First-principles data

Task: estimate the RPBE on r2SCAN geometries result for the γ-line for a rigid shift of 1/3[-12-10] on the (10-10) plane of Mg (magnesium metal) (space group P63/mmc) (remark: not checked against measurements).
Answer: γus (normal relaxation only) 199 mJ/m²

Q: What does LDA on r2SCAN geometries give for slip by 1/6[11-2] on (111) in BN (space group F-43m) (in the glide set, with 2×10²⁰ free holes per cm³) (remark: not checked against measurements)?
A: The γus (normal relaxation only) is 3643 mJ/m² and the GSFE at full slip (normal relaxation only) is 190 mJ/m².

Task: estimate the RPBE on r2SCAN geometries result for the γ-line for a rigid shift of 1/2[1-11] on the (110) plane of NiAl (nickel monoaluminide) (space group Pm-3m) (ε∥ = +2% (biaxial, in-plane, tension positive)) (remark: not checked against measurements; the energy rises all the way to the end).
Answer: unstable stacking energy, atoms relaxed laterally as well as along the fault normal 708 mJ/m²

Task: estimate the r2SCAN result for slip by [010] on (101) in TiGe2 (space group Fddd) (between atomic planes 1.03 Å apart, axes b < a < c) (remark: not checked against measurements).
Answer: γus (normal relaxation only) 2039 mJ/m², normalized displacement at the GSFE curve maximum, with atoms relaxed only normal to the fault plane 0.5 and ideal shear strength (atoms relaxed only normal to the slip plane) 20.48 GPa

Task: estimate the r2SCAN result for slip by 1/3[-12-10] on (10-10) in GaN (space group P63mc) (between atomic planes 0.92 Å apart, between its closer planes) (remark: not checked against measurements).
Answer: γus (normal relaxation only) 3103 mJ/m², normalized displacement at the GSFE curve maximum, with atoms relaxed only normal to the fault plane 0.5 and ideal shear strength (atoms relaxed only normal to the slip plane) 43.97 GPa

Task: estimate the PBEsol on r2SCAN geometries result for the γ-line for a rigid shift of 1/6[11-2] on the (111) plane of CdTe (cadmium(II) telluride) (space group F-43m) (glide-set slip) (remark: not checked against measurements).
Answer: γus (normal relaxation only) 541 mJ/m² and GSFE at full slip (normal relaxation only) 13.7 mJ/m²

Q: What does r2SCAN give for slip by 1/2[1-10] on (111) in InAs (space group F-43m) (in the shuffle set) (remark: not checked against measurements)?
A: The unstable stacking energy, atoms relaxed laterally as well as along the fault normal is 778 mJ/m² and the u_max/u_slip on the γ-line, relaxed both normal to the plane and sideways is 0.5.

Q: What does r2SCAN give for the γ-line for a rigid shift of 1/3[-12-10] on the (10-10) plane of Si (elemental silicon) (space group P63/mmc) (slip plane in the smaller of the interplanar spacings, 1.11 Å) (remark: not checked against measurements)?
A: The γus (normal relaxation only) is 2263 mJ/m², the normalized displacement at the GSFE curve maximum, with atoms relaxed only normal to the fault plane is 0.5 and the ideal shear strength (atoms relaxed only normal to the slip plane) is 34.95 GPa.

Q: What does LDA on r2SCAN geometries give for slip by 1/3[2-1-10] on (0001) in SiC (space group P63mc) (4H polytype, in the shuffle set) (remark: not checked against measurements)?
A: The unstable stacking energy, atoms relaxed laterally as well as along the fault normal is 3722 mJ/m².

Q: What does PBEsol on r2SCAN geometries give for slip by [0001] on (10-10) in Ge (space group P63/mmc) (between atomic planes 2.31 Å apart) (remark: not checked against measurements)?
A: The γus (normal relaxation only) is 1012 mJ/m².

Task: estimate the r2SCAN result for slip on (010) with slip vector [001] in Ag-Sn compound Ag3Sn (space group Pmmn) (slip between neighbouring atomic layers 2.40 Å apart, cell setting with b < c < a) (remark: not checked against measurements).
Answer: γus (normal relaxation only) 508 mJ/m², normalized displacement at the GSFE curve maximum, with atoms relaxed only normal to the fault plane 0.34 and ideal shear strength (atoms relaxed only normal to the slip plane) 4.82 GPa

Task: estimate the r2SCAN result for slip by [100] on (011) in WSi2 (space group I4/mmm) (between atomic planes 0.98 Å apart) (remark: not checked against measurements).
Answer: γus (normal relaxation only) 2138 mJ/m², normalized displacement at the GSFE curve maximum, with atoms relaxed only normal to the fault plane 0.5 and ideal shear strength (atoms relaxed only normal to the slip plane) 23.12 GPa

Q: What does r2SCAN give for the γ-line for a rigid shift of 1/2[1-10] on the (111) plane of ZnS (zinc(II) sulfide) (space group F-43m) (shuffle-type slip, interplanar direction compressed by 3%, energy counted with the work against the fixed normal stress) (remark: not checked against measurements)?
A: The γus (normal relaxation only) is 997 mJ/m², the normalized displacement at the GSFE curve maximum, with atoms relaxed only normal to the fault plane is 0.5 and the ideal shear strength (atoms relaxed only normal to the slip plane) is 8.85 GPa.

Task: estimate the LDA on r2SCAN geometries result for the γ-line for a rigid shift of 1/2[1-10] on the (111) plane of GaSb (gallium(III) antimonide) (space group F-43m) (shuffle set, p = 10×10²⁰ cm⁻³) (remark: not checked against measurements).
Answer: γus (normal relaxation only) 905 mJ/m²

Task: estimate the PBEsol on r2SCAN geometries result for the γ-line for a rigid shift of 1/6[11-2] on the (111) plane of AlSb (aluminium antimonide) (space group F-43m) (glide set, hole-doped to 2×10²⁰ h⁺/cm³) (remark: not checked against measurements).
Answer: γus (normal relaxation only) 1018 mJ/m² and GSFE at full slip (normal relaxation only) 19.7 mJ/m²

Q: What does PBEsol on r2SCAN geometries give for slip by [001] on (010) in PdSi (space group Pnma) (between atomic planes 1.72 Å apart, axes b < a < c) (remark: not checked against measurements)?
A: The γus (normal relaxation only) is 1360 mJ/m².